crystal, space group, theory, volume [Å³ per atom]
trigonal RhCu₃Al₆, P3m1, HSEsol, 14.6